DFT results

tetragonal ZnAu₂Pd₉ in P4/mmm, #123, neutral Pd-on-Au antisite, vs. pure elements, 24 atoms/cell
functional: PBEsol
remark: doubtful
E_f: 0.19 eV